With hybrid DFT (HSE06), we obtain for the gallium vacancy paired with boron substituting for gallium in gallium(III) nitride (charge -2, spin 1/2, about C1 symmetry, nucleus: B with 4 N at 1.60 to 1.66 Å, part of the defect, 1.6 Å from the atom with the most spin) (remark: in a test radical the isotropic part was over 25% off the all-electron value) a boron-11 hyperfine tensor eigenvalue closest to zero of -17.1 MHz, a boron-11 HFC principal value (second largest in magnitude) of -25.3 MHz, a boron-11 HFC principal value (largest in magnitude) of -26.2 MHz and a core-polarization correction to the ¹¹B Fermi-contact hyperfine coupling of 2.32 MHz.